Simulation summary

SrMgZn4P4 [C2/m] by evGW0 from PBE → evGW0 direct band gap 1.53 eV